Calculated properties

We ran r²SCAN on tetragonal Ba₃Rh₄Sn₄ in I4̄2m and found that its density of states within about 0.4 eV of the Fermi level is 0.518 states/eV per atom. We ran HSE06 on substitutional aluminum on the silicon site (next to 4 Si, 7 Ti and 1 V) in orthorhombic Ti₇VSi₈ in Pmmm (on 1 of 16 sublattice sites) and found that its density of states within about 0.4 eV of the Fermi level is 0.454 states/eV per atom. We ran r²SCAN on substitutional iridium on the cobalt site in tetragonal Co₂ZrSi₂ in I4/mmm (Ir doping level: 25%) and found that its density of states within about 0.4 eV of the Fermi level is 0.469 states/eV per atom. When CrNi5 in Amm2 is calculated with r²SCAN, the density of states within about 0.4 eV of the Fermi level is 1.264 states/eV per atom, the spin polarisation near the Fermi level is -21.46 % and the largest spin moment on one atom is 1.627 μB. When orthorhombic Ir₈Ni in Immm is calculated with r²SCAN, the density of states within about 0.4 eV of the Fermi level is 1.060 states/eV per atom. When tetragonal TiPd₅Sb in P4/mmm is calculated with PBEsol, the density of states within about 0.4 eV of the Fermi level is 0.657 states/eV per atom. When tetragonal PtCu₆Zn in P4/mmm is calculated with HSE06, the density of states within about 0.4 eV of the Fermi level is 0.202 states/eV per atom. We ran r2SCAN+D3(BJ) on substitutional oxygen on the nitrogen site in tetragonal YZr₄N₄ in I4/m (on 1 of 16 sublattice sites) and found that its density of states within about 0.4 eV of the Fermi level is 0.343 states/eV per atom. We ran r²SCAN on a neutral C interstitial in Sr6IrRh in Amm2 (24-atom cell) and found that its density of states within about 0.4 eV of the Fermi level is 0.643 states/eV per atom. When CaMo6S8 in R-3 is calculated with PBEsol, the density of states within about 0.4 eV of the Fermi level is 0.514 states/eV per atom. We ran LDA on a neutral Mo vacancy (site 1 of 2) in ZrWMo2S8 in P3m1 (36-atom cell) (remark: doubtful: the cells may differ in a second way, such as a distortion that only some of them made, so their differences needn't come from the stated change) and found that its density of states within about 0.4 eV of the Fermi level is 0.191 states/eV per atom. When orthorhombic Ru₃CoNi₂Al₆ in Amm2 is calculated with PBEsol (remark: doubtful), the density of states within about 0.4 eV of the Fermi level is 0.467 states/eV per atom. When Ca3CuN2O in P4/mmm is calculated with r²SCAN, the density of states within about 0.4 eV of the Fermi level is 0.447 states/eV per atom. When orthorhombic Mn₂PtAg in F222 is calculated with PBEsol, the density of states within about 0.4 eV of the Fermi level is 0.650 states/eV per atom, the spin polarisation near the Fermi level is -30.52 %, the shear modulus (Hill average) is 55.45 GPa, the Young's modulus (Hill average) is 147.4 GPa, the largest spin moment on one atom is 3.777 μB and the Poisson's ratio (Hill average) is 0.329. When neutral antisite gold on the copper sublattice (next to 12 Cu) in cubic AuCu₇ in Fm3̄m (cell size N_atoms = 32) is calculated with r²SCAN (remark: doubtful), the density of states within about 0.4 eV of the Fermi level is 0.295 states/eV per atom. We ran HSE06 on neutral antisite rhodium on the germanium sublattice in rhombohedral YRhAl₄Ge₂ in R3̄m (cell size N_atoms = 32) and found that its density of states within about 0.4 eV of the Fermi level is 0.247 states/eV per atom.